{"formula": "monoclinic HfO2", "sg": "P21/c", "case": "Fe on Hf's site, charge -2, spin 2, about C1 symmetry, nucleus: Fe with 6 O at 2.09 to 2.32 Å, part of the defect and with the most spin", "xc": "HSE06", "remark": "transition-metal guests' couplings missed their lab check; the orbital term is left out, and may be large", "isotropic hyperfine constant a of iron-57 [MHz]": -22.3, "b(⁵⁷Fe) in A∥ = a + 2b [MHz]": 5.76}
{"formula": "gas-phase reaction Hf(MeCp)2(CH3)2 + cyclo[OSiH2OSiH2OSiH2] → Hf(OSiH2OSiH2OSiH2CH3)(MeCp)2(CH3)", "case": "second reactant: a molecular model of a siloxane ring of three Si; surface modeled: silica", "xc": "PW6B95-D3(BJ)//ωB97X-D3(BJ)", "remark": "not checked against measurements", "activation enthalpy ΔH‡ at 298 K for the singlet pathway from isolated reactants [kJ/mol]": 46.2}